{"formula": "trigonal Hf3Zr2WSi6C12", "sg": "P31m", "xc": "WC", "remark": "doubtful: it includes the strain energy of another functional's geometry", "energy of mixing from HfZrSi2C4 and HfWSi2C4 in the P3m1 structure [meV/atom]": -8.121}